| Compound | Symmetry | Theory | E<sub>surf</sub> [J m⁻²] |
|---|---|---|---|
| PbLa<sub>2</sub>Se<sub>4</sub>(2 1 1) slab | I-42d | r2SCAN+rVV10 | 0.7 |